Simulation summary

the reaction Ti(NH3)CpCl2* → Ti(NH3)CpCl* + Cl* on N/Ti-terminated TiN(100); rev-vdW-DF2 (remark: this method puts whole depositions too far uphill); ΔEr (each adsorbed species calculated separately): -0.08 eV